BAl<sub>2</sub>InN<sub>3</sub>P in Amm2 by r²SCAN → mean interatomic distance between indium and its 3 nearest neighbouring atoms 2.147 Å